Calculated properties

| crystal | space group | case | theory | result |
|---|---|---|---|---|
| Cs₂ZrPAs | Immm | (100)-oriented surface, film thickness 7.8 Å | GGA-PBE | average nearest-neighbour interatomic distance 2.944 angstrom; geometric slab thickness excluding atomic radii 6.073 angstrom; closest atom–atom distance 2.433 angstrom |
| Bi₄O₄TeSe | Cmmm | - | r²SCAN | hole conductivity effective mass (directional harmonic mean) 0.431 mₑ; mixing enthalpy with respect to I4/mmm Bi₂O₂Se and I4/mmm Bi₂O₂Te 7.941 meV/atom |